First-principles data

[r2SCAN] Nb36CrSi23 in Pmm2: shear modulus of elasticity = 120 GPa, E = 299 GPa
[r2SCAN] U2Pt3Al in P6_3/mmc, No. 194: shear modulus of elasticity = 78 GPa, E = 200 GPa
[r2SCAN] Zr2CdIn in Cmmm, No. 65: shear modulus of elasticity = 46 GPa, E = 120 GPa
[r2SCAN] Mg5TeSe4 in I-4m2, No. 119: shear modulus of elasticity = 17 GPa, E = 45 GPa
[r2SCAN+rVV10] AlSbI6 in C2/m, No. 12: shear modulus of elasticity = 6 GPa, E = 14 GPa
[r2SCAN+rVV10] Rb2Cu2ZrS4 in P42/mcm: shear modulus of elasticity = 22 GPa, E = 55 GPa
[r2SCAN] CsNaAu2 in Pnma, No. 62: shear modulus of elasticity = 10 GPa, E = 25 GPa
[r2SCAN] Ga3SiCN3 in Pmn21: shear modulus of elasticity = 133 GPa, E = 328 GPa
[r2SCAN] Ni3AuSi6 in R-3m, No. 166: shear modulus of elasticity = 66 GPa, E = 175 GPa
[r2SCAN] beta1-NiZn in P4/mmm, No. 123: shear modulus of elasticity = 71 GPa, E = 186 GPa
[r2SCAN] Ni2Ga2Ge in P-3m1, No. 164: shear modulus of elasticity = 66 GPa, E = 170 GPa
[r2SCAN] SrPd3P2 in C2/m, No. 12: shear modulus of elasticity = 46 GPa, E = 123 GPa
[r2SCAN] TiCo5 in Cmmm, No. 65: shear modulus of elasticity = 81 GPa, E = 212 GPa
[r2SCAN] Al31HfO48 in R3, No. 146: shear modulus of elasticity = 152 GPa, E = 380 GPa
[PBEsol] Nb5Cu in P4/mmm: shear modulus of elasticity = 43 GPa, E = 119 GPa
[r2SCAN] Tb4ZnSe3 in I4/mmm, No. 139: shear modulus of elasticity = 45 GPa, E = 114 GPa